At the r2SCAN level, monoclinic SrTe3O8 (C2/c) shows a lattice thermal conductivity along a at 300 K by the Boltzmann equation in r2SCAN of 3.69 W/(m K), a lattice thermal conductivity along b at 300 K by the Boltzmann equation in r2SCAN of 3.13 W/(m K), a lattice thermal conductivity along c at 300 K by the Boltzmann equation in r2SCAN of 6.01 W/(m K), a free path beyond which half of the heat is carried at 300 K by the Boltzmann equation in r2SCAN of 43.0 nm, a mean lattice thermal conductivity with one isotope of each element at 300 K by the Boltzmann equation in r2SCAN of 4.48 W/(m K) and a share of the heat-carrying phonons' scattering that is by four-phonon collisions at 300 K by the Boltzmann equation in r2SCAN of 4.3 %.
At the r2SCAN level, monoclinic Cu2CdGeTeS3 (Cm) shows a lattice thermal conductivity in its best direction at 300 K by the Boltzmann equation in r2SCAN of 3.73 W/(m K).
According to Boltzmann equation in r2SCAN, LiRhSnO4 (Imma) has a share of the lattice thermal conductivity that is tunnelling between modes at 300 K by the Boltzmann equation in r2SCAN of 1.54 %, a ratio of the best direction's lattice thermal conductivity to the worst's at 300 K by the Boltzmann equation in r2SCAN of 1.34, a lattice thermal conductivity in its worst direction at 300 K by the Boltzmann equation in r2SCAN of 16.80 W/(m K), a mean width of the phonons, as a share of their frequency, at 300 K by the Boltzmann equation in r2SCAN of 1.21 % and a mean lattice thermal conductivity in r2SCAN at 300 K of 19.65 W/(m K).
According to strained cells' stresses (r2SCAN+rVV10), orthorhombic Cd3Te2Se (Imm2) (temperature: 600, bands: hse06, carriers: holes, doping: 19) has a longitudinal modulus, as AMSET was given it of 65 GPa.
At the r2SCAN+rVV10 level, orthorhombic Nd3TaO7 (Cmcm) shows a density of 7.72 g/cm³ and an energy above competing phases of -32 meV/atom.
At the r2SCAN level, the (100) face of monoclinic Fe8Co2Si (C2/m) shows a surface energy of 2.46 J/m2.
At the r2SCAN level, cubic Ti6Al2H (Fm-3m) shows an energy of formation of -0.35 eV/atom.
At the Kwant, on bands from HSE06 with spin-orbit coupling level, tetragonal double perovskite Sr2GaSbO6 (remark: or more) shows a tunnelling resistance at zero bias of 5 log₁₀ of Ω cm².